Computed values

PET-OMat-S (machine-learned potential) gives As2InTi in P3m1 a shear modulus (Hill average) of 7.90 GPa, a Young's modulus (Hill average) of 22.56 GPa, an elastic constant C11 of 72.55 GPa, an elastic constant C12 of 53.21 GPa, an elastic constant C13 of 47.61 GPa and an elastic constant C33 of 51.34 GPa.

DFT (PBE) predicts that La4O9Y2 in R3 (-0.5% (0001) biaxial strain) has a calculated smallest direct gap of 4.160 eV.

r2SCAN meta-GGA gives ferroelectric lithium metatantalate in R3c a calculated smallest direct gap of 3.882 eV. In experiments on it, the smallest direct gap is 4.9 eV (298 K).

LAK gives ReTe2 (rhenium ditelluride) in P-3m1 a density of states within about 0.2 eV of the Fermi level of 0.599 states/eV per atom, a mean Fermi velocity of 4.722 10⁵ m/s, a spin polarisation near the Fermi level of -14.71 % and a largest spin moment on one atom of 2.346 μB.

r2SCAN+rVV10 gives rutile cobaltous fluoride (+1.6% equibiaxial strain in (001), other strain components zero) a net magnetic moment of 1.0 μB/atom.

r2SCAN meta-GGA gives tetragonal thallium monosulfide in I4/mcm (at a pressure of 2 GPa) a change in volume of -5.782 %.

DFT-LDA gives NbO5Ta in Pmn21 (-1.5% (001) biaxial strain) a mean electron effective mass of 0.46 m_e.

PET-OMat-S (machine-learned potential) gives Ru2CoPd in P4/mmm a lowest optical phonon at the zone centre (negative if imaginary) of 118.1 cm⁻¹.

r2SCAN meta-GGA gives CuBiF4 in R-3m a mean electron effective mass of 0.90 m_e.

r2SCAN+rVV10 gives Ti2IrPdSi4 in Pm a density of states within about 0.2 eV of the Fermi level of 0.395 states/eV per atom.

SevenNet-0 (machine-learned potential) gives ordered Ta0.5Nb0.5Co3 in P-6m2 (ε_[1-100] = +3.6%, uniaxial) a volume of 12 Å³/atom.

PET-OMat-S (machine-learned potential) predicts that NiPtSi4V2 in Pm has a formation energy of -0.4 eV/atom.

PET-OMat-S (machine-learned potential) gives AlN3ScY in P3m1 a bulk modulus of 186 GPa.

PET-OMat-S (machine-learned potential) gives Fe5Ni4Pt in P4/mmm (under +1.8% shear between [100] and [001]) an energy relative to the unstrained cell of 2.145 meV/atom and a shear stress of 2.471 GPa.

DFT (PBE) predicts that AgCl2Cu in R3m has a lowest optical phonon at the zone centre (negative if imaginary) of 20.62 cm⁻¹.

LAK gives cubic double perovskite caesium silver antimony iodide a calculated smallest direct gap of 1.712 eV.

AM05 gives H6HgSr2 in I4/mmm a density of states within about 0.2 eV of the Fermi level of 0.041 states/eV per atom.

WC gives InF (indium(I) fluoride) in Pm-3m a volume of 17 Å³/atom.

PBE+D3(BJ) predicts that Hf2S8SnZr in P2/m (+2.4% (001) biaxial strain) has a volume of 23 Å³/atom.

GFN1-xTB (tight binding) gives NiAs-type aluminum monophosphide (+1% (0001) biaxial strain) a lowest optical phonon at the zone centre (negative if imaginary) of 137.5 cm⁻¹.

GFN1-xTB (tight binding) gives ordered CuI0.25Cl0.75 in P-43m (-1% (111) biaxial strain) a mean electron effective mass of 0.34 m_e.

DFT (PBEsol) gives Al5Co2Cu2Ni in P4mm (-1.5% (001) biaxial strain) a lattice constant a of 2.812 Å, a lattice constant c of 15.00 Å, a density of 6.140 g/cm³, a mean distance to the nearest neighbour of 2.465 Å, a shortest distance from Cu to its first shell of neighbours of 2.550 Å and a longest distance from Cu to its first shell of neighbours of 3.072 Å.

r2SCAN+rVV10 predicts that ordered Sn0.75Ge0.25Se2 in P2/m (remark: doubtful: it includes the strain energy of another functional's geometry) has a formation energy of -0.4 eV/atom.

HSE06@PBE gives GaIn3Se2Te2 in P3m1 (-1% (0001) biaxial strain) a calculated smallest direct gap of 0.999 eV.